Computed values

According to r2SCAN+D4, GeNb3Te6 in Pnma has an exfoliation energy of 18.3 meV/Å² and an exfoliation energy without the dispersion term of 5.95 meV/Å².

At the r2SCAN+rVV10 level, GdHI2 in P63/mmc shows an exfoliation energy of 14.8 meV/Å².

According to r2SCAN+U+rVV10, I3LiMn in #12 has an exfoliation energy of 12.9 meV/Å².

According to optB86b-vdW, 1T-HfS2 in #164 has an exfoliation energy of 22.5 meV/Å².

According to r2SCAN+D4, ZrS3 in P21/m has an exfoliation energy of 16.1 meV/Å² and an exfoliation energy without the dispersion term of 5.08 meV/Å².

According to r2SCAN+rVV10, HO8V3 in #11 has an exfoliation energy of 23.79 meV/Å².

According to r2SCAN+D4, ScSbS3 in P21/m has an exfoliation energy of 14.1 meV/Å².

According to r2SCAN+rVV10, orthorhombic PdS2 in #61 has an exfoliation energy of 26.4 meV/Å² and an exfoliation energy without the dispersion term of 9.21 meV/Å².

At the r2SCAN+U+rVV10 level, Br6FeIr in #163 shows an exfoliation energy of 14.61 meV/Å².

According to r2SCAN+rVV10, Ba2Ni3 in #164 has an exfoliation energy of 42.2 meV/Å² and an exfoliation energy without the dispersion term of 33.0 meV/Å².

According to r2SCAN+rVV10, Ni3GeTe2 in P63/mmc has an exfoliation energy of 30.0 meV/Å² and an exfoliation energy without the dispersion term of 9.88 meV/Å².

At the r2SCAN+D4 level, MoAs2O7 in P21/c shows an exfoliation energy of 18.38 meV/Å².

At the r2SCAN+rVV10 level, Sr2SBr2 in P-3m1 shows an exfoliation energy of 10.8 meV/Å².

At the r2SCAN+rVV10 level, Sb2SiTe4 in #166 shows an exfoliation energy of 20.2 meV/Å².

According to r2SCAN+rVV10, MnSi2Se4 in R-3m has an exfoliation energy of 20.6 meV/Å² and an exfoliation energy without the dispersion term of 4.18 meV/Å².

At the r2SCAN+rVV10 level, 2H-S2Ta shows an exfoliation energy of 22.54 meV/Å² and an exfoliation energy without the dispersion term of 4.3 meV/Å².

According to r2SCAN+rVV10, STeV in #12 has an exfoliation energy of 21.8 meV/Å² and an exfoliation energy without the dispersion term of 4.22 meV/Å².

At the r2SCAN+rVV10 level, GdUTe6 in Amm2 shows an exfoliation energy of 23.6 meV/Å² and an exfoliation energy without the dispersion term of 6.26 meV/Å².

At the r2SCAN+D4 level, TaTe4W in #31 shows an exfoliation energy of 20.0 meV/Å², a depth of a free layer's highest filled level below the vacuum's of 4.913 eV, a net moment of a free layer of 0 μB per nm², a calculated excess of a free layer's band gap over the crystal's of 0.00 eV and a step in the vacuum level across a free layer of 0.01 eV.

At the r2SCAN+rVV10 level, As2Ge2Se5 in #164 shows an exfoliation energy of 20.3 meV/Å².

According to r2SCAN+rVV10, Cr3TiTe8 in R-3m has an exfoliation energy of 22.88 meV/Å².

According to r2SCAN+rVV10, AlTe in P-3m1 has an exfoliation energy of 14.1 meV/Å² and an exfoliation energy without the dispersion term of 2.2 meV/Å².

According to r2SCAN+D4, Ta2NbSe2S4 in Cm has an exfoliation energy of 17.4 meV/Å² and an exfoliation energy without the dispersion term of 4.64 meV/Å².

At the r2SCAN+D4 level, AlGeTe3 in #162 shows an exfoliation energy of 14.1 meV/Å².